DFT (PBEsol) gives HgZn3STe3 in P3m1 a shear modulus (Hill average) of 19.47 GPa, a Young's modulus (Hill average) of 51.75 GPa, an elastic constant C11 of 73.41 GPa, an elastic constant C12 of 38.31 GPa, an elastic constant C13 of 32.94 GPa and an elastic constant C33 of 101.0 GPa.

DFT (r2SCAN) predicts that TiMn2Ga in Fm-3m (-2.4% biaxial strain in the (001) plane) (remark: doubtful) has a density of 6.763 g/cm³, a mean distance to the nearest neighbour of 2.629 Å, a shortest distance from Ga to its first shell of neighbours of 2.629 Å, a longest distance from Ga to its first shell of neighbours of 2.629 Å and a strain normal to the (001) plane of 2.919 %.